| Crystal | Space group | System | Functional | Remark | Result |
|---|---|---|---|---|---|
| low quartz (SiO2) | - | vacancy-Hf pair (V_Si–Hf_Si) | PBE0 | the host may rearrange around Hf_Si–v_Si(-1); Hf_Si–v_Si can rearrange into a lower defect | transition level above valence band (0/-1) 2.84 eV |
| HgIn4P4S | R3m, no. 160 | interstitial H atom | r²SCAN+rVV10 with HSE06 band edges | - | transition level above valence band (+1/0) 1.16 eV; transition level below conduction band (+1/0) 0.01 eV |
| hafnium oxide (HfO2) | Pca21, no. 29 | Mg-La pair (Mg_Hf–La_Hf) | PBE0 | - | transition level above valence band (0/-1) 1.33 eV; transition level above valence band (-1/-3) 2.14 eV |
| MgMoN2 | P63/mmc | Mg on Mo's site | r²SCAN with HSE06 band edges | - | transition level above valence band (-1/-2) 0.33 eV; transition level below conduction band (-1/-2) 0.92 eV |
| magnesium mercury oxide (Mg3HgO4) | Cmmm, no. 65 | substitutional Al on the Mg site, on the 2a site, fractional coordinates 0, 0, 0 | DD-RSH-CAM | - | transition level above valence band (+1/0) 3.30 eV; transition level below conduction band (+1/0) 0.00 eV |
| double perovskite Ba2InTaO6 | - | substitutional N on the O site | DD-RSH-CAM | further charges may be stable | transition level above valence band (0/-1) 2.82 eV; transition level below conduction band (0/-1) 4.33 eV |
| potassium lithium indium arsenide (K2LiInAs2) | Cmce, no. 64 | substitutional Ba on the K site, Wyckoff site 8f, x = 0, y = 0.17, z = 0.73 | r²SCAN+rVV10 with HSE06 band edges | - | transition level above valence band (+1/0) 1.40 eV; transition level below conduction band (+1/0) 0.02 eV |
| CdI2-type HfS2 | - | S interstitial | DD-RSH-CAM | - | transition level above valence band (+2/0) 0.52 eV; transition level below conduction band (+2/0) 1.56 eV; transition level above valence band (0/-2) 2.01 eV; transition level below conduction band (0/-2) 0.07 eV |
| monoclinic ZrO2 | - | La-Ge pair (La_Zr–Ge_Zr) | r²SCAN | - | transition level above valence band (0/-1) 0.55 eV; transition level above valence band (-1/-3) 3.42 eV |
| barium yttrium telluride (BaY2Te4) | Pnma, no. 62 | substitutional Mg on the Y site, on the 4c site with fractional coordinates (0.06, 0.25, 0.39) | HSE | - | transition level above valence band (0/-1) 0.03 eV; transition level below conduction band (0/-1) 1.38 eV |
| gallium aluminum arsenide (Ga7AlAs8) | F-43m, no. 216 | interstitial H atom | HSE | - | transition level above valence band (+1/-1) 0.87 eV; transition level below conduction band (+1/-1) 0.59 eV |
| 4H-SiC | P63mc | C on Si's site next to interstitial N | HSE | C_Si–N_i(+2) can rearrange into a lower defect; the host may rearrange around C_Si–N_i(+2); C_Si–N_i(+1) can rearrange into a lower defect; the host may rearrange around C_Si–N_i(+1); C_Si–N_i can rearrange into a lower defect | transition level above valence band (+2/+1) 0.97 eV; transition level below conduction band (+2/+1) 2.17 eV |
| forsterite (Mg2SiO4) | Pnma, no. 62 | substitutional F on the O site, Wyckoff 8d, x = 0.16, y = 0.53, z = 0.28 | r²SCAN with HSE06 band edges | - | transition level above valence band (+1/-1) 5.36 eV; transition level below conduction band (+1/-1) 1.33 eV |
| barium tungsten oxide (Ba2WO5) | Pnma, no. 62 | O vacancy, on the 4a site, fractional coordinates 0, 0, 0 | HSE | further charges may be stable | transition level above valence band (+2/+1) 3.78 eV; transition level below conduction band (+2/+1) 0.53 eV; transition level above valence band (+1/0) 3.91 eV; transition level below conduction band (+1/0) 0.40 eV |
| 2H-WSe2 | - | vacancy-Ta pair (V_W–Ta_W) | r²SCAN | Ta_W–v_W(-3) may not be converged | transition level above valence band (-2/-3) 1.06 eV |
| Tb3CuSiSe7 | P63, no. 173 | substitutional Co on the Cu site | HSE | 4f levels left out | transition level above valence band (+1/0) 1.10 eV; transition level below conduction band (+1/0) 1.26 eV |